Within r2SCAN, NbRhCuGa (No. 216) is found to have a calculated direct gap E$_{g}$^dir of 0.92 eV.
HfZr$_{2}$N$_{4}$ (No. 63) was studied in HSE06, where its calculated direct gap E$_{g}$^dir equals 0.97 eV, its calculated band-gap energy (incl. SOC) equals 0.72 eV and its calculated min. direct gap (incl. SOC) equals 0.97 eV.
Cs3Cd2GeCl9 (P-3m1) was studied in HSE06, where its calculated direct gap E$_{g}$^dir equals 3.59 eV and its calculated band-gap energy (incl. SOC) equals 2.48 eV.
Cu$_{3}$V$_{4}$S$_{8}$ (No. 8) was studied in HSE06, where its calculated direct gap E$_{g}$^dir equals 0.68 eV.
Within HSE06, Tl$_{2}$NpTa$_{3}$O$_{12}$ (No. 166) is found to have a calculated direct gap E$_{g}$^dir of 2.47 eV, a calculated band-gap energy (incl. SOC) of 2.17 eV and a calculated min. direct gap (incl. SOC) of 2.19 eV.
Within HSE06, KMnNpTe3 (P21/m) is found to have a calculated direct gap E$_{g}$^dir of 1.79 eV.
Ag$_{4}$CdSi$_{2}$S$_{7}$ (No. 9) was studied in HSE06, where its calculated direct gap E$_{g}$^dir equals 2.69 eV and its calculated band-gap energy (incl. SOC) equals 2.37 eV.
CaMgSe$_{2}$ (No. 63) was studied in HSE06, where its calculated direct gap E$_{g}$^dir equals 3.19 eV and its calculated band-gap energy (incl. SOC) equals 3.14 eV.
C16H15N3O2 (Cc) was studied in HSE06, where its calculated direct gap E$_{g}$^dir equals 3.54 eV and its calculated band-gap energy (incl. SOC) equals 3.54 eV.
Within HSE06, YbBiGeO$_{5}$ (No. 61) is found to have a calculated direct gap E$_{g}$^dir of 4.41 eV.
Na2TiSe3 (P21/m) was studied in r2SCAN, where its calculated direct gap E$_{g}$^dir equals 0.91 eV.
Cs2RbCaF5 (Immm) was studied in r2SCAN, where its calculated direct gap E$_{g}$^dir equals 6.27 eV.
Tl2NdSmSe4 (P2/m) was studied in HSE06 (remark: 4f levels left out), where its calculated direct gap E$_{g}$^dir equals 1.75 eV, its calculated band-gap energy (incl. SOC) equals 1.58 eV and its calculated min. direct gap (incl. SOC) equals 1.71 eV.
Na$_{5}$AuO$_{2}$(CO$_{3}$) (No. 25) was studied in HSE06, where its calculated direct gap E$_{g}$^dir equals 3.18 eV, its calculated band-gap energy (incl. SOC) equals 3.01 eV and its calculated min. direct gap (incl. SOC) equals 3.07 eV.
Within HSE06, RbLiNp$_{2}$S$_{4}$ (No. 63) is found to have a calculated direct gap E$_{g}$^dir of 1.24 eV.
Within HSE06, CdICl$_{2}$ (No. 2) is found to have a calculated direct gap E$_{g}$^dir of 1.51 eV, a calculated band-gap energy (incl. SOC) of 1.43 eV and a calculated min. direct gap (incl. SOC) of 1.43 eV.
Sr$_{2}$Ir(OH)$_{8}$ (No. 14) was studied in HSE06, where its calculated direct gap E$_{g}$^dir equals 2.16 eV.
Within HSE06, Tl$_{2}$MnHf$_{2}$S$_{6}$ (No. 12) is found to have a calculated direct gap E$_{g}$^dir of 2.21 eV and a calculated band-gap energy (incl. SOC) of 2.03 eV.
Within r2SCAN, KZrS$_{2}$F (No. 11) is found to have a calculated direct gap E$_{g}$^dir of 2.05 eV.
Within HSE06, K2Ca(CO3)2 (R-3m) is found to have a calculated direct gap E$_{g}$^dir of 6.35 eV and a calculated band-gap energy (incl. SOC) of 6.35 eV.
C$_{14}$H$_{15}$NO$_{5}$S (No. 9) was studied in HSE06, where its calculated direct gap E$_{g}$^dir equals 3.64 eV and its calculated band-gap energy (incl. SOC) equals 3.64 eV.
Cs4YF7 (C2/m) was studied in HSE06, where its calculated direct gap E$_{g}$^dir equals 7.00 eV and its calculated band-gap energy (incl. SOC) equals 6.91 eV.
C8H8Cu2Mo4N4O13 (P-1) was studied in HSE06, where its calculated direct gap E$_{g}$^dir equals 1.86 eV and its calculated band-gap energy (incl. SOC) equals 1.85 eV.
Within HSE06, NaVTeO$_{5}$ (No. 14) is found to have a calculated direct gap E$_{g}$^dir of 4.31 eV, a calculated band-gap energy (incl. SOC) of 4.30 eV and a calculated min. direct gap (incl. SOC) of 4.30 eV.
Within r2SCAN, CoPTe (Pca21) is found to have a calculated direct gap E$_{g}$^dir of 0.81 eV and a calculated band-gap energy (incl. SOC) of 0.47 eV.
Within HSE06, RbUBr$_{4}$ (No. 15) is found to have a calculated direct gap E$_{g}$^dir of 0.60 eV.
CdSb2H4F16 (P-1) was studied in HSE06, where its calculated direct gap E$_{g}$^dir equals 7.03 eV, its calculated band-gap energy (incl. SOC) equals 6.99 eV and its calculated min. direct gap (incl. SOC) equals 7.03 eV.
YBr$_{2}$Cl (No. 12) was studied in HSE06, where its calculated direct gap E$_{g}$^dir equals 5.04 eV and its calculated band-gap energy (incl. SOC) equals 4.95 eV.
PbSn$_{2}$GeTe$_{4}$ (No. 10) was studied in HSE06, where its calculated direct gap E$_{g}$^dir equals 0.30 eV, its calculated band-gap energy (incl. SOC) equals 0.10 eV and its calculated min. direct gap (incl. SOC) equals 0.10 eV.
Within HSE06, NaErP$_{4}$O$_{12}$ (No. 14) (remark: 4f levels left out) is found to have a calculated direct gap E$_{g}$^dir of 7.69 eV.
LaAuO$_{2}$ (No. 166) was studied in HSE06, where its calculated direct gap E$_{g}$^dir equals 3.82 eV, its calculated band-gap energy (incl. SOC) equals 3.44 eV and its calculated min. direct gap (incl. SOC) equals 3.45 eV.
CsIO4 (Pnma) was studied in HSE06, where its calculated direct gap E$_{g}$^dir equals 4.65 eV, its calculated band-gap energy (incl. SOC) equals 4.66 eV and its calculated min. direct gap (incl. SOC) equals 4.66 eV.